At the HSE06 on r2SCAN geometries level, an O atom (bonded to 2 In and 2 Zn; 2.81 Å from the defect) at an O vacancy holding one H (charge -1; as H on metal; the missing O was bonded to 2 In and 1 Zn; nearest metals In at 1.8 Å, In at 1.8 Å, Zn at 2.0 Å, Ga at 3.0 Å and Ga at 3.4 Å) in a-InGaZnO4 model prepared by cooling at 3 K/ps (remark: such values missed their lab check; a learned potential made the glass; metals trap two of the electrons, and in HSE06 such forms are almost never as stable as charge +1) shows a C_Q(¹⁷O) of 1.93 MHz.